Calculated properties

monoclinic MgSn4Te5 [C2/m, no. 12], temperature: 600, bands: hse06, carriers: holes, doping: 19 | phonons at Γ and the response to a field (r²SCAN+rVV10) | ε_s (AMSET input) 347.2 | effective phonon energy for polar optical scattering 16 meV
ZnPt3O4 [P-43n] | r2SCAN meta-GGA | heat of formation -0.61 eV/atom
cubic Co4Li3Si8 [Pm-3m, no. 221], (221) facet, non-spin-polarized | DFT (PBEsol) | E_surf 1.07 J/m^2
CoNi3Si8 [Pm-3m], (100) surface, no spin | r2SCAN meta-GGA | work function φ 4.64 eV
orthorhombic B6OsReRu [Pmn2_1, no. 31], (103) facet | r2SCAN meta-GGA | E_surf 2.41 J/m^2
tetragonal Bi2K3Na3 [P-4m2, no. 115] | r²SCAN+rVV10 | degree of cancellation of the positive thermal expansivity contribution by negative-γ phonon modes at T = 300 K (r2SCAN meta-GGA) 0.00 % | (∂T/∂P)_S at 300 K (r2SCAN+vdW) 26.9 K/GPa
orthorhombic C2Ca3Si2 [Cmmm, no. 65] | HSE06 hybrid DFT | ρ_calc 2.30 g/cm^3 | decomposition energy ΔE_d (compound minus competing phases) 57 meV per atom
hexagonal CaLiSn [P-6m2, no. 187] | r2SCAN meta-GGA | calculated band gap 0.00 eV